At the DFT (PBE) level, the (11-20) surface plane of potassium neodymium oxide KNdO2 (R-3m) (thickness t = 5.4 Å) shows a mean nearest-neighbour distance of 2.384 Å, a slab thickness between the outermost nuclei of 3.831 Å and a shortest interatomic distance of 2.183 Å.

According to DFT (PBEsol), the (110) surface of Li2ClF (P4/mmm) (16.5 Å film) has an E_vac − E_VBM of 7.42 eV.

According to DFT (PBE), neutral Va_Al (site 3 of 5) in WMoAl10 intermetallic (P312) (relative to the pure elements, supercell of 36 atoms) (remark: doubtful: it includes the strain energy of another functional's geometry) has a defect formation energy of 1.90 eV.

At the DFT (LDA) level, the rutile TiO2(100) surface (P4_2/mnm) (thickness t = 11.5 Å) shows an electron affinity χ of 5.91 eV. As measured, TiO2 (rutile, P42/mnm) has an electron affinity of 4 eV (single crystal, derived from Au barrier height, assuming effective mass 9 m0, Au Schottky barrier).

At the DFT (PBE) level, Se_I (4-fold site) in hexagonal BaI2 (dopant: Se, 5.56%) shows a net spin magnetisation per cell of 1 Bohr magnetons.

According to DFT (PBEsol), the (11-20) surface plane of gallium aluminum phosphide GaAl2P3 (P3m1) (thickness t = 5.8 Å) has an E_vac − E_VBM of 5.59 eV.

At the PET-MAD-S 1.6 (machine-learned potential) level, KBa3 intermetallic (Fm-3m) shows an atomic volume of 66.0 Å³ per atom.

According to DFT (LDA), a (111) film of CoSi2 (about 12 Å thick, with V for the outermost Si) has a work function Φ of 3.69 eV.

According to PET-OMAD-S (machine-learned potential), Ta2AsP (Imm2) has a bulk elastic modulus of 191 GPa.

At the optB88-vdW level, the γ′-Ni3Al(111) surface (thickness t = 4.1 Å) (remark: doubtful: it includes the strain energy of another functional's geometry) shows a surface energy γ of 2.27 J/m².

According to DFT (r2SCAN), W_Ta in AlTaN2O (Cc) (1 out of 6) has a net spin magnetisation per cell of 1 Bohr magnetons and a largest local magnetic moment (spin contribution) of 0.249 Bohr magnetons.

According to DFT (PBE), K2AgP (Cmcm) has a total (electronic + ionic) dielectric constant of 12.7.

According to SCAN, a neutral Sc vacancy in ScAlN2 (R3m) (28-atom cell) has a net spin magnetisation per cell of 3 Bohr magnetons and a largest local magnetic moment (spin contribution) of 0.564 Bohr magnetons.

According to MACE-MPA-0 (machine-learned potential), the titanium chromium molybdenum nitride Ti2CrMo3N6 (P-31m) has a formation enthalpy of -0.81 eV/atom.

According to DFT (PBEsol), the (0001) surface plane of ReFe3 intermetallic (P6_3/mmc) (thickness t = 8.1 Å) has a magnetic moment of 0.50 μ_B/atom.

At the DFT (PBEsol) level, Ge_In (site 2 of 3) in a sheet of indium gallium sulfide In5GaS6 (1 out of 15) shows a work function Φ of 4.39 eV.